Compound, Space group, System, Functional, Remark, Result
As vacancy with added Cl near the Al₂O₃/As-terminated In₀.₅Ga₀.₅As(001) interface, -, "1.1 Å deep in In₀.₅Ga₀.₅As, interface 1, top As-terminated In₀.₅Ga₀.₅As(001)/Al₂O₃ interface", TASK, one site in one model; shallow levels aren't counted; includes a wider rearrangement of the stack; its depth differs with its charge, lowest-energy charge state with the Fermi level at the In₀.₅Ga₀.₅As valence band edge 2 e; stable charge state at the CBM of In₀.₅Ga₀.₅As 0.00 e
zirconium(IV) carbide (ZrC), Fm3̄m, "carbon-site tin, element-rich limits at μi = μi(pure element) or where a vacancy formation energy reaches zero, other compounds neglected", RPBE on r2SCAN geometries, not checked against measurements, dissolution energy of Sn from bulk Sn (Zr-rich) 4.76 eV; dissolution energy of Sn from bulk Sn (C-rich) 5.64 eV
interstitial hydrogen in amorphous indium silicon oxide (In:Si = 14:1), -, "two H–In bonds (1.92 Å, 2.24 Å), first O neighbour of H at 2.48 Å, defect in the -1 charge state", DFT-r2SCAN, a learned potential made the glass; this method's wavenumbers just missed their lab check, largest harmonic wavenumber of the hydrogen vibrations 1257 cm⁻¹; Bader charge of H -0.48 e
a-InGaZnO₄ (cooling rate 3 K/ps), -, "Zn atom (bonded to 5 O; 3.58 Å from the defect) at an O vacancy holding one H (charge -1; as H on metal; the missing O was bonded to 2 In and 2 Zn; nearest metals In at 1.7 Å, Zn at 1.9 Å, In at 2.1 Å, Zn at 2.4 Å and Ga at 3.4 Å)", LAK on r2SCAN geometries, "such values missed their lab check; a learned potential made the glass; it may ionize in a larger cell; metals trap two of the electrons, and in HSE06 such forms are almost never as stable as charge +1", ⁶⁷Zn C_Q -16.6 MHz
Co(0001) with 4.8 Cl per nm² on its terrace, -, "etch step *CoCl + *Cl → CoCl2(g) (the Co is an adatom, and takes Cl from the terrace), 0.84 nm² cell", rev-vdW-DF2//r2SCAN+rVV10, not checked against measurements; the open-shell product is less sure, ΔE_rxn (to separated products) 2.99 eV; product desorption energy 3.13 eV; desorption energy of the gaseous product from its lowest adsorbed form found 3.23 eV
second transition state in the aqueous cleavage of the B-O bond of BF2-OSi(OH)3 (a cluster model of borosilicate glass) by H2F3⁻, -, "3 further explicit waters, etchant at 1 mol/L, associative path; at this point: H transfer", ωB97M-V/SMD//B3LYP-D4, -, Wiberg bond index (WBI) for the B-O bond to the departing group 0.61; q_IAO(central B) 1.02 e; IAO charge q(O) of the leaving atom -0.82 e
gaseous MoBrCl3, -, -, r2SCAN-D4//ωB97X-D3(BJ), "the singlet is spin-contaminated, so the true gap may be twice this", singlet–triplet energy difference (singlet minus triplet) 42.0 kJ/mol
wurtzite aluminium nitride, P6₃mc, "aluminum-site zinc paired with aluminum-site beryllium, charge -1, spin 1/2, about Cs symmetry, nucleus: Al with 4 N at 1.87 to 1.90 Å, 1.9 Å from the atom with the most spin, mean of 2 alike", r2SCAN on HSE06 geometries, -, quadrupole coupling constant CQ(²⁷Al) 3.52 MHz; atomic spin population (Voronoi partitioning) -0.002 electrons